Simulation summary

CAM-B3LYP run on Sr₆IrRhC₆P₄N₂ (Pm) finished: mixing enthalpy with respect to Pm Sr₃IrC₃P₂N and Pm Sr₃RhC₃P₂N = -8.221 meV per atom